Calculated properties

| formula | space group | functional | current spin polarization (I$_{maj}$ − I$_{min}$)/(I$_{maj}$ + I$_{min}$) [%] | minimum plasma energy ħω_p over all directions [eV] | plasma frequency maximized over polarization directions [eV] | resistivity–MFP product [10⁻¹⁶ Ω m²] | resistivity–mean free path product along the most favorable axis [10⁻¹⁶ Ω m²] | (ρλ)_max (worst axis) [10⁻¹⁶ Ω m²] |
|---|---|---|---|---|---|---|---|---|
| Y2Cu7 | R-3m | r2SCAN | 0.00 | 3.48 | 4.51 | 13.7 | 11.2 | 15.4 |
| Cu4Al3 | R-3 | r2SCAN | 0.00 | 5.85 | 6.09 | 15.9 | 15.7 | 16.4 |